First-principles data

[r²SCAN] cubic double perovskite OsBa2NaO6: shortest Os–O distance = 1.88 Å, shortest Na–O distance = 2.26 Å, shortest Ba–O distance = 2.93 Å
[r2SCAN with HSE06 band edges] ilmenite-type CuVO3 (space group R-3), interstitial H, in the growth that favours it most: defect formation enthalpy with the Fermi energy at midgap = 0.82 eV
[HSE06] Si-I, interstitial Mn atom complexed with substitutional Ga (remark: shallow levels aren't counted): maximum stable defect charge q = 1 e, lowest stable charge state = 0 e
[r2SCAN+rVV10] rock-salt EuS (space group Fm-3m), (110) surface, ending in EuS over EuS: surface energy γ = 1.16 J/m2
[r2SCAN with HSE06 band edges] moissanite-6H (SiC), C interstitial: ZPL energy for electron capture by the +2 charge state = 1.76 eV, Franck–Condon shift for electron capture at charge +2 = 0.43 eV, ⟨ħω⟩ (e⁻ capture, initial q = +2) = 107 meV, lower-bound Huang-Rhys factor for capture of an electron by the defect with charge +2 = 4.1, classical nonradiative multiphonon (NMP) barrier for electron capture in charge state +2 = 1.01 eV, luminescence band maximum for radiative capture of an electron by the defect with charge +2 = 1.33 eV
[PBE0] monoclinic HfO2, N substitutional on O complexed with a Mg substitutional on Hf (remark: Mg_Hf–N_O(+3) has rearranged away from the named sites): charge-state transition level (3+/2+) referenced to the VBM = 1.51 eV
[HSE06] GaLaOS2 (space group Pbcm), F substitutional on O: charge-state transition level (1+/1−) referenced to the VBM = 2.38 eV, charge-state transition level (1+/1−) under the CBM = 0.66 eV
[r2SCAN+rVV10] InRbCs2P2 (space group Ibam), self-trapped electron polaron (remark: no self-trapped carrier was found): self-trapping energy EST = 0.00 eV
[r2SCAN with HSE06 band edges] PdBaTeO6 (space group P312), N substitutional on O: PL band width W(300 K) for hole capture by the -1 state = 0.52 eV
[HSE06] monoclinic ZrO2 (space group P21/c), Nb substitutional on Zr complexed with a Cl substitutional on O: complex binding energy for Fermi energy at mid-gap (energy released on pairing) = -0.16 eV, complex binding energy for Fermi energy at the conduction band edge (energy released on pairing) = 0.61 eV, complex binding energy for neutral defects (energy released on pairing) = 1.15 eV
[r²SCAN] Al4CdP4Se (space group R3m), neutral Cd monovacancy, Cd-rich: defect formation energy (no ionic relaxation) = 3.26 eV
[r2SCAN with HSE06 band edges] Mg2SrS3 (space group P-3m1), N substitutional on S, crystallographic site 2d, x/a = 1/3, y/b = 2/3, z/c = 0.8: charge-state transition level (3+/2+) referenced to the VBM = 0.24 eV, charge-state transition level (3+/2+) under the CBM = 3.29 eV, charge-state transition level (0/1−) referenced to the VBM = 1.04 eV, charge-state transition level (0/1−) under the CBM = 2.50 eV
[r²SCAN] Fe3Al (space group Fm-3m), (111) surface, ending in half a plane of Fe over Al: electron work function = 4.18 eV
[r2SCAN+rVV10] Bi2Hf (space group Fmmm): formation enthalpy = -0.16 eV atom⁻¹
[HSE06] zincite (ZnO), F substitutional on O complexed with a Cu substitutional on Zn (remark: shallow levels aren't counted): maximum stable defect charge q = 1 e, lowest stable charge state = 0 e
[r²SCAN] zinc-blende AlAs (space group F-43m), vacancy of Al next to a vacancy of As: lowest energy found at a separation of 4.71 Å relative to the nearest-neighbor pair (charge state 0) = 1.93 eV